First-principles data

| Crystal | Symmetry | System | Theory | Remark | Result | experimental value |
|---|---|---|---|---|---|---|
| tetragonal ordered Nb2W2.5Mo0.5 | P4/mmm | - | PBEsol | doubtful: two programs disagree under PBEsol | refractive index at 589 nm 3.367; imaginary part of the refractive index at 589 nm 3.609 | - |
| tetragonal Pb3HgTe4 | P4/mmm | at a pressure of 6 GPa | r²SCAN | doubtful: two programs disagree under PBEsol | refractive index at 589 nm 4.665 | - |
| tetragonal IrAlO4 | I41md | - | r²SCAN | - | refractive index at 589 nm 2.247; refractive index at 193 nm 2.433 | - |
| bcc niobium | - | +1.6% biaxial strain parallel to (110), zero out-of-plane strain | PBEsol | doubtful: two programs disagree under PBEsol | refractive index at 589 nm 2.996 | unstrained Nb (Im-3m): refractive index 2.36 (at 751 nm) |